H4CrO2Cl2 (C2/m), F substituting for O, 1 in 6 by GGA-PBEsol (remark: not the ground state; doubtful: the cell's symmetry or starting geometry may have kept it from a lower structure) -> length of lattice vector a 9.463 angstrom, b 8.136 angstrom, cell length c 3.930 angstrom, ⟨dNN⟩ (dopant site, 2-fold coordination) 1.254 angstrom, relative change in volume per atom 10.11 %
TiTaO4(001) surface (P2/c), 5.0 Å thick film by v2-sregTM -> D(E) averaged from about 0.2 eV below to about 0.2 eV above EF 0.114 states/eV per atom, spin polarization near EF 39.83 %, maximum local spin moment 0.502 Bohr magnetons
CrB4 (Pnnm) by RPA@r2SCAN -> formation energy -0.26 eV per atom
BiRu3O6 (R3), neutral interstitial hydrogen atom, simulation box of 30 atoms by GGA-PBEsol -> D(E) averaged from about 0.4 eV below to about 0.4 eV above EF 0.581 states/eV per atom
Cu11Al(10-10) surface (P-62m), 3.8 Å thick film by EAM (force field) -> surface energy γ 1.48 J m-2
Y2ZrC3 (C2/m) by OFR2 -> D(E) averaged from about 0.4 eV below to about 0.4 eV above EF 0.641 states/eV per atom
Ta2Mo3 (P4/mmm) by GGA-PBEsol -> formation energy -0.17 eV per atom
MgCoZn11 (P-1), neutral zinc-site vacancy (next to 1 Co, 2 Mg and 9 Zn), vs. pure elements, 26 atoms/cell by r²SCAN -> ΔEf 0.47 eV